Computed values

rock salt barium monotelluride in Fm-3m, (110) facet, d_slab = 9.8 Å; HSE; CBM depth below vacuum 2.24 eV [observed: BaTe (cubic, Fm-3m): electron affinity = 1.43 eV (298 K)]
IrCoNiSi6 in I4mm, (100) facet, d_slab = 3.9 Å; revPBE (remark: doubtful: it includes the strain energy of another functional's geometry); E_surf 1.34 J/m2